Computed values

[RPBE//r2SCAN+rVV10] α-AlF3(01-12) at its sixfold site, reaction Al(THF)* + 3 F* → Al vacancy + AlF3(THF)(g) at a top Al atom (originally bonded to 6 F), 1.92 nm² cell (remark: not checked against measurements; a state may be metastable): desorption energy (E_des) of the etch product = 2.66 eV
[ωB97M-V//r2SCAN+rVV10] fluorinated monoclinic ZrO2(-111), with 18.0 F per nm², reaction ZrCl3* + F* → Zr vacancy + ZrFCl3(g) at a top Zr atom (originally bonded to 6 F; already out on the surface, 6.4 Å from its lattice site), in a rebuilt form of the surface, 1.33 nm² cell (remark: not checked against measurements; the surface has many rebuilt forms, and lower ones may exist; the surface is metastable, as it has a lower form): desorption energy (E_des) of the etch product = 2.43 eV
[r2SCAN+rVV10] HfF₄(100) surface with one added formula unit of HfF₄, reaction Hf(OCH3)2* + 2 F* → HfF2(OCH3)2(g) at the added Hf atom (originally bonded to 6 F), simulation cell with a 1.52 nm² cross-section parallel to the surface (remark: not checked against measurements): desorption energy (E_des) of the etch product = 2.89 eV
[r2SCAN+rVV10] fluorinated α-Al2O3(0001), with 10.2 F per nm², reaction Al(SCH3)* + 2 F* → Al vacancy + AlF2(SCH3)(g) at a top Al atom (originally bonded to 3 F and 3 O), in a rebuilt form of the surface, 1.37 nm² cell (remark: not checked against measurements; the surface has many rebuilt forms, and lower ones may exist): desorption energy (E_des) of the etch product = 5.51 eV
[r2SCAN+rVV10] amorphous-state ZrF₄, reaction Zr(CH3)4* → Zr vacancy + Zr(CH3)4(g) at a top Zr atom (originally bonded to 6 F), simulation cell with a 1.39 nm² cross-section parallel to the surface (remark: not checked against measurements; one site of one small amorphous model): desorption energy (E_des) of the etch product = 1.19 eV
[ωB97M-V//r2SCAN+rVV10] MgF₂(110), reaction Mg(tfac)2* → Mg vacancy + Mg(tfac)2(g) (tfac = trifluoroacetylacetonate) at a top Mg atom (originally bonded to 5 F), simulation cell with a 1.58 nm² cross-section parallel to the surface (remark: not checked against measurements; a state may be metastable): desorption energy (E_des) of the etch product = 4.47 eV
[ωB97M-V//r2SCAN+rVV10] five-coordinate site of ScF₃(100), reaction Sc(acnac)2* + F* → Sc vacancy + ScF(acnac)2(g) (acnac = 4-iminopent-2-en-2-olate) at a top Sc atom (originally bonded to 5 F), simulation cell with a 1.62 nm² cross-section parallel to the surface (remark: not checked against measurements; a state may be metastable; includes a rearrangement of the surface; the vacancy's form may be peculiar to r2SCAN+rVV10): desorption energy (E_des) of the etch product = 4.63 eV
[r2SCAN+rVV10] bare MgO(100), reaction MgCl2(CH3CN)2* + 2 H* (on O) → Mg vacancy holding 2 H + MgCl2(CH3CN)2(g) at a top Mg atom (originally bonded to 5 O), 1.41 nm² cell (remark: not checked against measurements; a state may be metastable): desorption energy (E_des) of the etch product = 2.59 eV
[r2SCAN+rVV10] SnF₄(001), reaction Sn(N2H4)2* + 4 F* → Sn vacancy + SnF4(N2H4)2(g) at a top Sn atom (originally bonded to 6 F), simulation cell with a 1.65 nm² cross-section parallel to the surface (remark: not checked against measurements): desorption energy (E_des) of the etch product = 4.77 eV
[ωB97M-V//r2SCAN+rVV10] LaCl₃(101̄0), reaction La(NMe2)2* + Cl* → La vacancy + LaCl(NMe2)2(g) at a top La atom (originally bonded to 8 Cl), simulation cell with a 1.96 nm² cross-section parallel to the surface (remark: not checked against measurements): desorption energy (E_des) of the etch product = 5.22 eV
[r2SCAN+rVV10] InF₃(011̄2), reaction In(CH3CN)2* + 3 F* → In vacancy + InF3(CH3CN)2(g) at a top In atom (originally bonded to 6 F), simulation cell with a 1.17 nm² cross-section parallel to the surface (remark: not checked against measurements; a state may be metastable): desorption energy (E_des) of the etch product = 4.17 eV